DFT results

Task: estimate the r2SCAN result for YCu4As2 (yttrium copper arsenide) (space group P42/mnm, #136).
Answer: interband ε2 (0.5 eV) 25, interband ε2 (0.75 eV) 15, interband ε2 (1 eV) 9.9, interband ε2 (1.25 eV) 14, interband ε2 (1.5 eV) 20 and interband ε2 (2 eV) 18

Task: estimate the r2SCAN result for BiNiTe (bismuth nickel telluride) (space group Pmn21, #31).
Answer: interband ε2 (3 eV) 16 and interband ε2 (5 eV) 6.3

Q: What does r2SCAN give for intermetallic HfFeIr4Zn2 (space group P4/mmm, #123)?
A: The interband ε2 (3 eV) is 23 and the interband ε2 (5 eV) is 11.

Task: estimate the r2SCAN result for PdPt2Zn8 (space group Immm).
Answer: interband ε2 (0.5 eV) 77, interband ε2 (0.75 eV) 44, interband ε2 (1 eV) 33, interband ε2 (1.25 eV) 24, interband ε2 (1.5 eV) 28 and interband ε2 (2 eV) 14

Q: What does r2SCAN give for Ti4C3N (space group R-3m, #166)?
A: The interband ε2 (0.5 eV) is 43, the interband ε2 (0.75 eV) is 26, the interband ε2 (1 eV) is 15, the interband ε2 (1.25 eV) is 10, the interband ε2 (1.5 eV) is 8.9 and the interband ε2 (2 eV) is 9.7.

Q: What does r2SCAN+rVV10 give for La8GeP3Te4 (space group R-3m, #166)?
A: The interband ε2 (0.5 eV) is 2.0, the interband ε2 (0.75 eV) is 3.8, the interband ε2 (1 eV) is 3.3, the interband ε2 (1.25 eV) is 3.1, the interband ε2 (1.5 eV) is 4.8 and the interband ε2 (2 eV) is 3.1.

Task: estimate the r2SCAN result for intermetallic Ti5Mn4In (space group P4/mmm, #123).
Answer: interband ε2 (3 eV) 23 and interband ε2 (5 eV) 10

Task: estimate the r2SCAN result for Sc3ZnO (scandium zinc oxide) (space group C2/m, #12).
Answer: interband ε2 (3 eV) 8.2 and interband ε2 (5 eV) 4.5

Task: estimate the r2SCAN result for intermetallic Mg3Pd2PtGa3 (space group P-62m, #189).
Answer: interband ε2 (0.5 eV) 183, interband ε2 (0.75 eV) 85, interband ε2 (1 eV) 53, interband ε2 (1.25 eV) 44, interband ε2 (1.5 eV) 33 and interband ε2 (2 eV) 17

Task: estimate the r2SCAN result for intermetallic ZrCoRhIn (space group F-43m, #216).
Answer: interband ε2 (3 eV) 16 and interband ε2 (5 eV) 10

Q: What does r2SCAN give for intermetallic Zr2Mo (space group C2/m, #12)?
A: The interband ε2 (0.5 eV) is 80, the interband ε2 (0.75 eV) is 64, the interband ε2 (1 eV) is 40, the interband ε2 (1.25 eV) is 28, the interband ε2 (1.5 eV) is 23 and the interband ε2 (2 eV) is 21.

Q: What does r2SCAN give for Ba2IrGa7 (space group P-4m2)?
A: The interband ε2 (3 eV) is 13 and the interband ε2 (5 eV) is 7.8.

Task: estimate the r2SCAN+rVV10 result for Ge2SbS3 (space group P21/m, #11).
Answer: interband ε2 (0.5 eV) 6.9, interband ε2 (0.75 eV) 4.7, interband ε2 (1 eV) 12, interband ε2 (1.25 eV) 7.9, interband ε2 (1.5 eV) 4.7 and interband ε2 (2 eV) 5.2

Q: What does r2SCAN give for Ca2Ni3PtAs4 (calcium nickel platinum arsenide) (space group P-4m2, #115)?
A: The interband ε2 (0.5 eV) is 55, the interband ε2 (0.75 eV) is 57, the interband ε2 (1 eV) is 32, the interband ε2 (1.25 eV) is 31, the interband ε2 (1.5 eV) is 20 and the interband ε2 (2 eV) is 10.

Q: What does r2SCAN give for CaPdGa2Al4 (space group P4/mmm)?
A: The interband ε2 (3 eV) is 22 and the interband ε2 (5 eV) is 5.5.

Task: estimate the r2SCAN result for intermetallic YMg2Zn2 (space group I4/mmm, #139).
Answer: interband ε2 (0.5 eV) 53, interband ε2 (0.75 eV) 28, interband ε2 (1 eV) 13, interband ε2 (1.25 eV) 13, interband ε2 (1.5 eV) 20 and interband ε2 (2 eV) 13

Task: estimate the r2SCAN result for CaScTiIr2 (space group I-4m2).
Answer: interband ε2 (3 eV) 13 and interband ε2 (5 eV) 11

Q: What does r2SCAN give for intermetallic YHfAu6 (space group Pmm2, #25)?
A: The interband ε2 (3 eV) is 9.8 and the interband ε2 (5 eV) is 9.4.

Task: estimate the r2SCAN result for YPt4ZnAl2 (space group R-3m).
Answer: interband ε2 (0.5 eV) 31, interband ε2 (0.75 eV) 48, interband ε2 (1 eV) 38, interband ε2 (1.25 eV) 38, interband ε2 (1.5 eV) 29 and interband ε2 (2 eV) 21

Q: What does r2SCAN give for Pd8Ge2Te (space group C2/m, #12)?
A: The interband ε2 (3 eV) is 11 and the interband ε2 (5 eV) is 6.1.

Task: estimate the r2SCAN result for La2Sn5 (space group Cmmm).
Answer: interband ε2 (3 eV) 13 and interband ε2 (5 eV) 7.1

Task: estimate the r2SCAN result for Sc4GePSe2 (space group P2/m, #10).
Answer: interband ε2 (0.5 eV) 2.9, interband ε2 (0.75 eV) 2.5, interband ε2 (1 eV) 3.9, interband ε2 (1.25 eV) 7.6, interband ε2 (1.5 eV) 9.3 and interband ε2 (2 eV) 12

Q: What does r2SCAN give for intermetallic ZrZn2Ga3 (space group Cmmm, #65)?
A: The interband ε2 (0.5 eV) is 46, the interband ε2 (0.75 eV) is 30, the interband ε2 (1 eV) is 27, the interband ε2 (1.25 eV) is 33, the interband ε2 (1.5 eV) is 41 and the interband ε2 (2 eV) is 37.

Task: estimate the r2SCAN result for LaZnSi (lanthanum zinc silicide) (space group I-4m2, #119).
Answer: interband ε2 (0.5 eV) 42, interband ε2 (0.75 eV) 19, interband ε2 (1 eV) 20, interband ε2 (1.25 eV) 19, interband ε2 (1.5 eV) 17 and interband ε2 (2 eV) 18